Computed values

Calculations on TlIn (I41md) with r2SCAN yield a mean ε2 of the transitions between bands from 800 to 2500 nm of 56.6, a mean absorption of a small sphere in water from 700 to 1350 nm of 2.0 μm² per μm³ and a mean absorption of a small sphere in water from 400 to 700 nm of 7.3 μm² per μm³.